DFT results

isolated neutral V–Re atom pair, lowest state found, E(AB) − E(A) − E(B) by scalar-relativistic MP2 (remark: not checked against measurements; lacks spin-orbit coupling, which matters here; less sure, as one determinant describes the pair poorly) -> pair interaction energy at an interatomic distance of 1.8 Å -1.712 eV
SiGe (space group F-43m) doped with 7.3×10²⁰ cm⁻³ Bi occupying 3.12% of the Si sublattice, ordered alloy, neutral dopants in a periodic supercell, undoped r2SCAN lattice parameters, without SOC by HSE06 on r²SCAN geometries (remark: not checked against measurements) -> Fermi energy measured from the bottom of the conduction band in the dopant-free host with as many added electrons and a uniform neutralizing background 0.244 eV
alpha-quartz SiO2 (P3221), Te on O's site, net spin 1 μB at charge +1 and 0 μB at charge 0 by HSE06 + one-dimensional multiphonon theory (remark: other routes probably dominate; such values missed their lab check badly, and real capture can be far faster) -> direct MPE hole capture cross section at 300 K (initial charge 0) 6e-23 cm², direct MPE hole capture cross section at 150 K (initial charge 0) 2.6e-23 cm², direct MPE hole capture cross section at 450 K (initial charge 0) 2.2e-22 cm², nonradiative hole capture coefficient at 300 K, direct multiphonon emission, for a centre initially in charge state 0 3.4e-16 cm³/s, activation energy of the hole capture cross section near 300 K for charge state 0 0.06 eV
titanium (P6₃/mmc), Ti-site Pd at the energy barrier top for 1/3[1̄21̄0] shear on (101̄0) by DFT-r2SCAN (remark: this method probably overstates the magnetism) -> m_Pd at the fault-plane nearest site 0.04 μB, magnetic moment of Pd far from the fault 0.00 μB